Simulation summary

Zn at the Σ3 (112) coherent twin (symmetric tilt about [11̄0]) in bcc W (on W sites, solute coverage 2.71 atoms/nm²) was studied in PBEsol+SOC + Landauer transport (remark: the same calculation in r2SCAN missed its lab check on pure metals' clean boundaries; the functionals differ widely on the added resistance; may not be converged), where its excess specific resistance relative to the clean boundary equals 0.34 fΩ m², its RA product equals 1.53 fΩ m², its R̄ equals 54.4 % and its specific Landauer conductance (per unit area) equals 0.3561 ×10¹⁵ S/m².

W at the Σ5(001) twist GB in fcc Ir (on Ir sites, solute coverage 2.71 atoms/nm²) was studied in LAK + Landauer transport (remark: the same calculation in r2SCAN missed its lab check on pure metals' clean boundaries; may not be converged), where its excess specific resistance relative to the clean boundary equals 0.136 fΩ m², its RA product equals 0.759 fΩ m², its R̄ equals 60.2 % and its specific Landauer conductance (per unit area) equals 0.7928 ×10¹⁵ S/m².